Calculated properties

Task: estimate the HSE06 result for AuSn<sub>5</sub>P<sub>4</sub>(100) surface [I4/mmm] (slab thickness = 7.8 Å).
Answer: work function 4.74 eV

Task: estimate the PBEsol result for a substitutional Ag impurity at the Rh site (next to 8 Pt and 4 Rh) in Rh<sub>3</sub>Pt<sub>4</sub>Pd [C2/m] (1 in every 12 substituted).
Answer: substitution energy E<sub>sub</sub> 0.39 eV

Q: What does PBEsol give for Ga9Al16Pb2P18As9 [Cm] (far pair) (remark: doubtful: the cell, or its vacuum, may be too small for this result)?
A: The pair interaction energy E<sub>int</sub> (negative values indicate attraction) is -0.209 eV.

Q: What does WC give for CsHBr2 [I4/mcm]?
A: The Voigt–Reuss–Hill shear modulus is 5.63 GPa, the modulus of elasticity (Hill average) is 14.59 GPa, the single-crystal elastic constant C11 is 18.59 GPa, the single-crystal elastic constant C12 is 10.79 GPa, the single-crystal elastic constant C13 is 8.11 GPa and the single-crystal elastic constant C33 is 17.17 GPa.

Task: estimate the r2SCAN+D3(BJ) result for Sr<sub>2</sub>TeBr<sub>2</sub> [P-3m1].
Answer: theoretical largest energy gap near the Fermi level 3.330 eV and theoretical ε(lowest unoccupied) − ε(highest occupied) 3.330 eV

Q: What does r2SCAN give for HfTe<sub>2</sub>Cl<sub>2</sub>(110) surface [C2/m] (slab thickness = 10.7 Å)?
A: The work function is 5.21 eV.

Q: What does mBEEF give for Ti<sub>2</sub>Nb<sub>2</sub>CN<sub>3</sub> [P4/mmm]?
A: The density of states within about 0.4 eV of the Fermi energy is 0.433 states/eV per atom.

Q: What does PBEsol give for a neutral Si monovacancy (6-fold site) in Hf<sub>2</sub>Ni<sub>2</sub>Si<sub>3</sub> [P2<sub>1</sub>/m] (28-atom host supercell, chemical potentials taken from the elemental phases)?
A: The E<sub>f</sub> is 3.46 eV.

Task: estimate the PBEsol result for a neutral Y vacancy (17-fold site) in Y3Ru2Al9 [Immm] (42-atom cell).
Answer: density of states within about 0.4 eV of the Fermi energy 0.470 states/eV per atom

Q: What does MS-B86bl give for the (101) surface of U3Si [I4/mcm] (7.3 Å film)?
A: The work function is 3.25 eV.

Q: What does HSE06+D3(BJ) give for a freestanding sheet of Ga<sub>6</sub>Te<sub>2</sub>Se<sub>3</sub>S [Cm] (1-layer) (remark: doubtful)?
A: The electron affinity is 3.39 eV.

Q: What does r2SCAN give for TaNbW6 [Pmmm]?
A: The lattice parameter a is 3.197 Å, the b lattice parameter is 4.518 Å, the cell parameter along the c axis is 9.043 Å, the D<sub>calc</sub> is 17.50 g/cm^3, the average nearest-neighbour interatomic distance is 2.751 Å and the average distance d<sub>avg</sub> from Ta to the 8 nearest atoms is 2.779 Å.

Task: estimate the DD-r2SCANH result for Cd substituting for Ag in AgCN4H4 [P-1] (1 in 4).
Answer: theoretical largest energy gap near the Fermi level 2.141 eV, theoretical ε(lowest unoccupied) − ε(highest occupied) 2.084 eV, total magnetic moment per cell 1 μ_B and maximum local spin moment 0.177 μ_B

Task: estimate the HSEsol result for the (100) surface of In4GaP4As [Imm2] (6.2 Å film).
Answer: theoretical electronic band gap 0.93 eV

Task: estimate the r2SCAN+D3(BJ) result for Ga substituting for Hg in Mg2CdHgTe4 [P3m1] (1 in 4) (remark: doubtful: the moment doesn't fit the electron count, so bands are partly filled on this k-mesh).
Answer: total magnetic moment per cell 0.556 μ_B and maximum local spin moment 0.120 μ_B

Task: estimate the r2SCAN+D4+SOC result for neutral Ag on the In site in Au<sub>8</sub>Ag<sub>3</sub>In<sub>2</sub> [Cmmm] (cell size N<sub>atoms</sub> = 26).
Answer: density of states within about 0.4 eV of the Fermi energy 0.288 states/eV per atom